Simulation summary

We ran optB88-vdW on AgCu5 (#155) and found that its theoretical bandgap is 0.0 eV.
When unstrained Ga2O3 (α, corundum, R-3c) is measured, the band gap is 5.1 eV. When corundum-type gallium sesquioxide (-2.4% (10-10) biaxial strain) is calculated with HSE06, the theoretical bandgap is 4.8 eV.
When As2Se3S (Cm) is calculated with HSE06+D3, the theoretical bandgap is 1.3 eV.
We ran vdW-DF3-opt1 on HgAsSb (#156) and found that its theoretical bandgap is 0.0 eV.
We ran HSE06 on caesium manganese bromide (#194) (+2% (0001) biaxial strain) (remark: not the ground state) and found that its theoretical bandgap is 3.6 eV.
We ran HSE06 on LiIn3 (Pm-3m) and found that its theoretical bandgap is 0.0 eV.
We ran TASK on CsAgC2 (#131) and found that its theoretical bandgap is 3.3 eV.
When Ba2Zn2Ge (#15) (at the lattice parameters of Ba2Zn2Sn) is calculated with r2SCAN, the theoretical bandgap is 0.0 eV.
When La2Rh4FeSb3 (P-4m2) (on the lattice of La2Rh4FeAs3) is calculated with HSE03, the theoretical bandgap is 0.0 eV.
When Ru2NiCu5 (#156) is calculated with PBEsol+SOC, the theoretical bandgap is 0.0 eV.
When MgScCuZn (#216) is calculated with SCAN+rVV10, the theoretical bandgap is 0.0 eV.
When Ag2ScGaS4 (#121) is calculated with r2SCAN, the theoretical bandgap is 1.7 eV.
We ran HSE12s+SOC on HfNi6Ge6 (#191) (-1.5% (0001) biaxial strain) and found that its theoretical bandgap is 0.0 eV.
In the lab, Nb4N3 (tetragonal, I4/mmm) shows a band gap of 0 eV (a metal, no gap). When Nb4N3 (#65) is calculated with HSE06, the theoretical bandgap is 0.0 eV.
When Hg4SSe2Te (#121) is calculated with revPBE0, the theoretical bandgap is 0.3 eV.
When Pb2SnCdTe4 (#166) is calculated with OFR2, the theoretical bandgap is 0.3 eV.
When PbLaFeSnO6 (#7) is calculated with PBEsol (remark: not the ground state), the theoretical bandgap is 0.5 eV.
We ran HISS on Co2NiPtAl4 (#25) and found that its theoretical bandgap is 0.0 eV.
Experimentally, WO3 (P21/c) has a band gap of 2.8 eV (n-type). We ran r2SCAN on monoclinic tungstia (#14) and found that its theoretical bandgap is 1.8 eV.
When CaCuO2 (P4/mmm) at ambient pressure is measured, the band gap is 1.5 eV. We ran PBEsol+DMFT on CaCuO2 (Cmmm) (at 8 GPa) and found that its theoretical bandgap is 1.1 eV.
We ran CAM-B3LYP on In6WO12 (#148) (ε_biax = +1.5% in the (11-20) plane, all other strains zero) and found that its theoretical bandgap is 6.5 eV.
We ran HISS on Cd3Sn2Se2Te3 (C2/m) (-0.75% biaxial strain in the (001) plane) and found that its theoretical bandgap is 0.0 eV.
We ran r2SCAN on RbMg4Bi3 (#123) and found that its theoretical bandgap is 0.9 eV.
When LiYbRhSb (#216) is calculated with LDA, the theoretical bandgap is 0.0 eV.